Calculated properties

Q: What does PBE give for LaCeNiO$_4$ (I4mm, No. 107) (+3% biaxial (001) strain at constant perpendicular cell length) (remark: doubtful)?
A: The density of states N(E) averaged over approximately E$_F$ ± 0.2 eV is 0.937 states/eV per atom, the spin polarization near E$_F$ is 78.38 %, the maximum spin magnetic moment on a single atom is 0.592 Bohr magnetons, the E(ε) − E(0) is 15.77 meV/atom and the mean in-plane stress σ$_∥$ (positive = tensile) is 8.005 GPa.

Q: What does PBE give for RbCuAlN2 (P-4m2) (-1% biaxial strain in the (001) plane)?
A: The density of states N(E) averaged over approximately E$_F$ ± 0.2 eV is 0.495 states/eV per atom, the spin polarization near E$_F$ is 27.16 %, the maximum spin magnetic moment on a single atom is 0.290 Bohr magnetons and the E(ε) − E(0) is 1.884 meV/atom.

When As (R-3m) is measured, the Young's modulus is 75.8 GPa.
Task: estimate the LDA result for As (Cmce).
Answer: density of states N(E) averaged over approximately E$_F$ ± 0.2 eV 0.092 states/eV per atom, Voigt–Reuss–Hill shear modulus 19.95 GPa, Young's modulus (Voigt–Reuss–Hill average) 51.39 GPa and VRH Poisson's ratio 0.288

Task: estimate the PBE+D3(BJ) result for InTaSe$_4$ (P-6m2, No. 187) (at 2 gigapascals).
Answer: density of states N(E) averaged over approximately E$_F$ ± 0.2 eV 0.807 states/eV per atom

Q: What does r2SCAN give for OsIrS$_4$ (P2/m, No. 10) (at 1.5 gigapascals)?
A: The density of states N(E) averaged over approximately E$_F$ ± 0.2 eV is 0.830 states/eV per atom.

Q: What does revPBE give for a two-dimensional (2D) nanosheet of niobium(IV) sulfide?
A: The density of states N(E) averaged over approximately E$_F$ ± 0.2 eV is 0.909 states/eV per atom.

Q: What does PBEsol give for FePtNi$_2$ (R-3m, No. 166)?
A: The density of states N(E) averaged over approximately E$_F$ ± 0.2 eV is 1.047 states/eV per atom, the ⟨v$_F$⟩ is 3.249 10⁵ m/s, the spin polarization near E$_F$ is -63.27 %, the maximum spin magnetic moment on a single atom is 2.665 Bohr magnetons, the isotropically averaged Drude plasma energy is 6.293 eV and the ab-plane unscreened plasma frequency is 6.900 eV.

Task: estimate the r²SCAN+D3(BJ) result for YTaSe4 (P-6m2) (on the lattice of InTaSe4).
Answer: density of states N(E) averaged over approximately E$_F$ ± 0.2 eV 1.008 states/eV per atom